First-principles data

Within B2GP-PLYP-D3(BJ)//ωB97X-D3(BJ), the gas-phase dissociative ionization e⁻ + BCl(OiPr) → BCl + OiPr⁺ (rearranged) + 2 e⁻ (remark: not checked against measurements) is found to have a reaction threshold energy from thermochemistry at 0 K of 9.95 eV.

Within transition-state theory on rev-vdW-DF2//r²SCAN+rVV10 (no better than guessing on published processes), the initial uptake of (cyclopentadienyl)tris(dimethylamido)hafnium after the inhibitor butanoic acid (100 Pa; a full layer wherever it stays) on clean Ru(0001) vs. amorphous HfO2 with 6.7 OH/nm² (precursor at 10 Pa) (remark: this method missed its lab check on sticking probabilities; first steps on ideal surfaces, not a film's selectivity; one patch of a glass that a learned potential made; this approach missed its lab check on selectivity; uptake on HfO2 may be too low; uptake on Ru(0001) is rough) is found to have a lg of the substrate-to-substrate uptake rate ratio, Ru(0001) divided by HfO2, T = 150 °C of -22.4.

Vac_Ir in Ir (Fm-3m, #225) was studied in r²SCAN + transition-state theory with r²SCAN vibrations (remark: this method missed its lab check on diffusion in compounds, but not in pure metals), where its log10(D_defect / cm² s⁻¹) at 300 °C equals -23.7.

A Zn atom (with a share of the trapped electrons; neighbours O at 1.94, 2.06 and 2.33 Å; nearest metal Zn at 2.44 Å; 2.71 Å from the defect) at interstitial H (charge -1; as a hydroxyl; nearest metals Zn at 2.2 Å, Zn at 2.4 Å, Zn at 2.4 Å, In at 2.6 Å and Zn at 2.7 Å) in amorphous In-Zn-O with In:Zn = 1:3 was studied in LAK on r²SCAN geometries (remark: such values missed their lab check; a learned potential made the glass; it may ionize in a larger cell; metals trap two of the electrons, and in HSE06 such forms are almost never as stable as charge +1; includes a lasting rearrangement of the glass), where its ⁶⁷Zn quadrupole coupling C_Q (eQV_zz/h) equals -25.5 MHz and its asymmetry parameter η of the electric field gradient tensor equals 0.82.

the transition state of the gas-phase reaction CH3C(O)OH + Si(OH)3(Si(OH)3) → SiH(OH)3 + Si(OH)3(OC(O)(CH3)) (singlet path; second reactant: a molecular model of an oxygen vacancy, which is an Si-Si bond; surface modeled: silica) was studied in ωB97X-D3(BJ), where its modulus of the imaginary frequency ω‡ equals 385 1/cm, its d(H–Si) of the additional bond between the reactants equals 2.35 Å, its Mayer bond order of the extra hydrogen–silicon bond connecting the two reactant fragments equals 0.14 and its q_Hirshfeld (first reactant fragment) equals 0.22 e.

star-C4 adsorbed on Ni-terminated δ-Ni2Si(100) (axes b < a < c) (star-C4: three bare carbon atoms around a fourth) was studied in rev-vdW-DF2 (remark: this method missed its lab check; the surface itself rearranges), where its formation energy ΔEf with respect to gaseous CH4 and H2 equals 8.86 eV.

Within LAK on r²SCAN geometries, an O atom (bonded to 2 In and 2 Zn at 1.96 to 2.24 Å) in amorphous In-Zn oxide (In:Zn = 1:2) (defect-free, quenched sample 1) (remark: such values missed their lab check; a learned potential made the glass) is found to have a ¹⁷O C_Q of 3.09 MHz.

Within r²SCAN+rVV10, the short-circuited Hf/wz-Al0.67Sc0.33N/Hf heterostructure with all layers (0001)-oriented (8 cation planes thick, ordered alloy with zigzag chains of the rarer cation, hcp Hf strained to fit the film, single domain, planes counted from the interface that the polarization points away from) (remark: not checked against measurements; an interface reacted) is found to have a layer-projected DOS at the Fermi energy, cation layer 1 of 0.21 per eV per cation, a layer-projected DOS at the Fermi energy, cation layer 2 of 0.063 per eV per cation, a layer-projected DOS at the Fermi energy, cation layer 3 of 0.012 per eV per cation, a layer-projected DOS at the Fermi energy, cation layer 4 of 0.0023 per eV per cation, a layer-projected DOS at the Fermi energy, cation layer 5 of 0.00085 per eV per cation and a layer-projected DOS at the Fermi energy, cation layer 6 of 0.0050 per eV per cation.

Within ωB97M-V//ωB97X-D3(BJ), the gas-phase dissociation SCl3⁺ → SCl2⁺ + Cl (remark: not checked against measurements) is found to have a dissociation energy D_0 of 2.23 eV.

Within HSE06, C-doped polar orthorhombic ZrO2 (Pca2₁) with C on 6.25% of cation sites (stress-free, one quasi-random Zr30C2O64 cell) (remark: not checked against measurements) is found to have a bulk modulus (Voigt–Reuss–Hill average) of 188 GPa and a shear modulus (Voigt–Reuss–Hill average) of 92 GPa.

HfO2:Lu (Pca2₁, 12.5% cation-site substitution, 3.12% of O sites vacant for charge balance) (stress-free, one quasi-random Hf28Lu4O62 cell, single domain, axis 1 the long one and 3 along the polarization as counted from fluorite) was studied in r²SCAN+rVV10 (remark: not checked against measurements), where its stiffness matrix element C11 equals 358 GPa, its stiffness matrix element C22 equals 394 GPa, its stiffness matrix element C33 equals 398 GPa, its stiffness matrix element C23 equals 135 GPa, its stiffness matrix element C13 equals 118 GPa and its stiffness matrix element C12 equals 152 GPa.

gaseous WCp2 (name: bis(cyclopentadienyl)tungsten) was studied in binary-encounter-Bethe (BEB) theory on Hartree-Fock orbitals with an ωB97M-V threshold (remark: not checked against measurements; Hartree-Fock's electronic state may differ from DFT's), where its maximum total EI cross section equals 28.1 Å² and its position of the maximum in the electron ionisation cross-section equals 70 eV.